Computed values

- Pu4C2Cl5 in Immm: DFT-r2SCAN formation energy from the elements -1.73 eV per atom
- Zr5Y2O13 in P1, no spin: DFT-HSE06 formation energy from the elements -3.63 eV per atom